Computed values

Mg3CrPt12 (P4/mmm, no. 123), Zn_{Mg} (site 1 of 2), sublattice concentration 1/6 | r2SCAN | lattice constant a: 3.913 Å | lattice constant c: 15.69 Å | mean distance from the doped site to its 12 nearest neighbours: 2.759 Å | change in volume per atom: -0.285 %
Ca2AsH (Cmcm, no. 63), Pb_{Ca} (12-fold site), sublattice concentration 1/16 | r2SCAN | lattice constant a: 4.128 Å | lattice constant b: 12.76 Å | lattice constant c: 6.455 Å | mean distance from the doped site to its 2 nearest neighbours: 2.351 Å | change in volume per atom: 0.699 %
ScAs, (001) film, about 14 Å thick | PBEsol | lattice constant a: 3.826 Å | mean distance to the nearest neighbour: 2.671 Å | height between the outermost atoms: 11.02 Å
HfZr3NbN5 (I4mm), Se substituting for N (next to 4 Hf, 1 Nb and 1 Zr), 1 in 25 | r2SCAN | lattice constant a: 3.237 Å | lattice constant c: 22.99 Å | mean distance from the doped site to its 6 nearest neighbours: 2.538 Å | change in volume per atom: 2.789 %